First-principles data

| compound | symmetry | case | functional | remark | result |
|---|---|---|---|---|---|
| cadmium tetraphosphide | P21/c | vacancy on the phosphorus sublattice (VP), site 4e at 0.4 0.6 0.1, in the growth that favours it most | r2SCAN with HSE06 band edges | further charges may be stable | E_form (EF at midgap) 0.96 eV |
| HfO2 | Pca21 | Zr on Hf's site next to Zr on Hf's site | HSE06 hybrid DFT | - | defect magnetic moment μ in the q = 0 state 0 μB; defect magnetic moment μ in the q = -1 state 1 μB |
| CsDyS4 | P4/nbm | Cl on S's site | r2SCAN+rVV10 with HSE06 band edges | - | zero-phonon line (ZPL) for electron capture at q = 0 1.43 eV; lattice reorganization energy λ (e⁻ capture, initial q = 0) 0.45 eV; avg. phonon energy (e⁻ capture at q = 0) 29 meV; lower-bound Huang-Rhys factor for capture of an electron by the defect with charge 0 15.4; classical electron capture barrier for charge state 0 0.53 eV; emission peak energy for radiative electron capture in charge state 0 0.98 eV |
| BaSiN2 | Cmce | phosphorus substituting for silicon (PSi) | r2SCAN with HSE06 band edges | - | (+/-) CTL above the VBM 3.29 eV; (+/-) CTL below the CBM 0.83 eV |
| Cu2InO4 (110) surface | I41/a | terminated by O over 2 Cu, from the bulk band edges | HSE06 hybrid DFT | - | ionization potential (IP) 7.51 eV |
| gallium(III) arsenide | - | sodium substituting for gallium (NaGa), in the growth that favours it most | r2SCAN with HSE06 band edges | further charges may be stable | formation energy in the 0 charge state with the Fermi level at the valence band maximum 2.55 eV; formation energy in the -1 charge state with the Fermi level at the valence band maximum 2.87 eV; formation energy in the -2 charge state with the Fermi level at the valence band maximum 3.55 eV |
| NiAuIn2 | P-3m1 | (10-11) surface, ending in half a plane of Ni over In | r2SCAN meta-GGA | - | mean in-plane tensile surface stress 0.3 N/m |
| RbZn2(BO3)Cl2 | R32 | lithium substituting for zinc (LiZn) | DD-RSH-CAM | further charges may be stable | (0/-) CTL above the VBM 3.01 eV; (0/-) CTL below the CBM 5.71 eV |